According to PBEsol, a Cl-for-O substitution (next to 1 Sn and 1 Zr) in barium zirconium tin oxide Ba<sub>2</sub>ZrSnO<sub>6</sub> (space group P4/mmm) (1 out of 24) has a lattice parameter a of 5.981 Å, a c lattice constant of 4.174 Å, a doped-site bond distance d<sub>avg</sub>, averaged over the 2 nearest neighbours of 2.475 Å and a change in average atomic volume of 4.424 %.
According to PBEsol, W substituting for Nb in Li2TaNbO6 (space group R3) (1 in 4) has a lattice parameter a of 5.197 Å, a c lattice constant of 14.16 Å, a doped-site bond distance d<sub>avg</sub>, averaged over the 6 nearest neighbours of 1.982 Å and a change in average atomic volume of -0.348 %.
At the PBE level, a Ti-for-vanadium substitution (site 1 of 2) in tantalum niobium vanadium carbide Ta<sub>2</sub>NbVC<sub>2</sub> (space group P3m1) (25% Ti doping) shows a lattice parameter a of 3.088 Å, a c lattice constant of 19.51 Å, a doped-site bond distance d<sub>avg</sub>, averaged over the 3 nearest neighbours of 2.152 Å and a change in average atomic volume of 0.936 %.
At the r2SCAN level, Zr substituting for Sc (site 1 of 2) in YSc2In2N5 (space group R3m) (16.7% Zr) shows a lattice parameter a of 3.299 Å, a c lattice constant of 40.13 Å, a doped-site bond distance d<sub>avg</sub>, averaged over the 6 nearest neighbours of 2.261 Å and a change in average atomic volume of 0.271 %.
At the PBEsol level, a N-for-O substitution (4-fold site) in YNbO<sub>4</sub> (yttrium niobate) (space group P2/c) (12.5% N doping) shows a lattice parameter a of 5.043 Å, a b-axis lattice constant of 5.433 Å, a c lattice constant of 5.390 Å, a mean shortest interatomic distance from the doping site of 1.970 Å and a change in average atomic volume of 1.701 %.
According to PBEsol, O substituting for N (site 6 of 8) in GeSi2N4 (space group Pm) (1 in 16) has a lattice parameter a of 7.792 Å, a b-axis lattice constant of 3.000 Å, a c lattice constant of 7.820 Å, a doped-site bond distance d<sub>avg</sub>, averaged over the 3 nearest neighbours of 1.855 Å and a change in average atomic volume of 1.289 %.
According to PBEsol, Al<sub>2</sub>InP<sub>2</sub>As (space group Imm2) has a lattice parameter a of 3.999 Å, a b-axis lattice constant of 12.04 Å, a c lattice constant of 5.666 Å, a mass per unit volume of 3.721 g/cm^3, a mean distance to the closest neighbouring atom of 2.413 Å and a closest atom–atom distance of 2.369 Å.
At the r2SCAN level, Hf substituting for Ta in TiTaAl6 (space group P4/mmm) (1 in 4) shows a lattice parameter a of 3.835 Å, a c lattice constant of 8.591 Å, a doped-site bond distance d<sub>avg</sub>, averaged over the 12 nearest neighbours of 2.850 Å and a change in average atomic volume of 1.052 %.
At the PBE level, a Ta-for-Hf substitution in ordered Hf<sub>0.25</sub>Zr<sub>0.75</sub>O<sub>2</sub> (space group P-4m2) (1 out of 4) shows a lattice parameter a of 3.613 Å, a c lattice constant of 10.51 Å, a doped-site bond distance d<sub>avg</sub>, averaged over the 4 nearest neighbours of 1.987 Å and a change in average atomic volume of -0.175 %.
According to PBE+D3(BJ), Sb2SSeTe (space group R3m) has a lattice parameter a of 4.056 Å, a c lattice constant of 28.22 Å, a mass per unit volume of 5.972 g/cm^3, a mean distance to the closest neighbouring atom of 2.856 Å and an average spacing between adjacent layers of 9.407 Å.
At the PBE+D3(BJ) level, Zn substituting for In (next to 1 In and 3 Te) in In2TeSe (space group R3m) (under -4.5% of biaxial strain in the (0001) plane (on the ordered crystal's own axes), 12.5% Zn) shows a lattice parameter a of 3.995 Å, a c lattice constant of 25.66 Å, a doped-site bond distance d<sub>avg</sub>, averaged over the 4 nearest neighbours of 2.633 Å and a change in average atomic volume of -2.184 %.
According to PBEsol, ordered Mg<sub>0.5</sub>Zn<sub>0.5</sub>Se (space group P3m1) has a lattice parameter a of 4.086 Å, a c lattice constant of 6.711 Å, a mass per unit volume of 4.238 g/cm^3, a mean distance to the closest neighbouring atom of 2.475 Å and an average distance from Se to its 4 nearest neighbors of 2.508 Å.